Computed values

Crystal; Symmetry; Functional; Result
BBaNO₂PdSr₂; P4/nmm; r²SCAN+rVV10; "modulus of elasticity in shear 51 GPa; E 129 GPa"
Ag₂CsPaTe₄; C2/m; r²SCAN; "crystal density 6.26 g/cm³; decomposition energy ΔEd (compound minus competing phases) -41 meV atom⁻¹; E_coh 3.56 eV/atom"